First-principles data

## Ba3CS (P-1), compare: mixture
PBEsol against the same mixture relaxed again results
formation energy with respect to competing phases (PBEsol): 46 meV atom⁻¹

## Fr2InCmCl6 (No. 225), compare: mixture
PBEsol against the same mixture relaxed again results
formation energy with respect to competing phases (PBEsol): 30 meV atom⁻¹